Simulation summary

| crystal | case | functional | result |
|---|---|---|---|
| gaseous CuFCl⁻ | singlet, anion of: chlorofluorocopper | ωB97X-D3(BJ) | internuclear separation R(Cu–F) 1.828 Å; internuclear separation R(Cu–Cl) 2.137 Å; Cl–Cu–F interatomic angle 180 ° |
| gaseous CuF(NH2)⁻ | singlet, anion of: amidofluorocopper | ωB97X-D3(BJ) | internuclear separation R(Cu–F) 1.837 Å; internuclear separation R(Cu–N) 1.864 Å; F–Cu–N interatomic angle 177 ° |